Cs2GaF5 (P4/mmm)
functional: HSE06
average electron effective mass: 0.56 m_e

monoclinic Sr2YAgSe4 (P2/m, monoclinic)
functional: MS0
average electron effective mass: 0.47 m_e

Mg2GaBiO6 (R3)
functional: AM05
average electron effective mass: 0.34 m_e

tetragonal Ga3BN2P2 (P-4m2, tetragonal)
functional: AM05
remark: doubtful: the gap is so narrow that the bands may be inverted
average electron effective mass: 0.15 m_e

trigonal Al3PAs2 (P3m1, trigonal)
functional: TASK
average electron effective mass: 0.38 m_e

rhombohedral ZnCdSn2O6 (R3, rhombohedral)
functional: r2SCAN+D3(BJ)
average electron effective mass: 0.21 m_e

monoclinic ordered Cs0.2K0.8H (C2/m, monoclinic)
functional: r²SCAN
average electron effective mass: 0.60 m_e

rhombohedral SrCaMgN6C6O6 (R3, rhombohedral)
functional: optB88-vdW
remark: doubtful
average electron effective mass: 2.26 m_e

cubic CsRbZnTe (F-43m, cubic)
functional: PBEsol
average electron effective mass: 0.33 m_e

monoclinic Be2Si2P3Bi (C2, monoclinic)
functional: TASK
average electron effective mass: 0.24 m_e

rhombohedral Sr3VBiO8 (R3m, rhombohedral)
functional: r²SCAN
average electron effective mass: 0.40 m_e

tetragonal Na2ZnSiTe4 (I-4, tetragonal)
functional: SCAN+rVV10
average electron effective mass: 1.19 m_e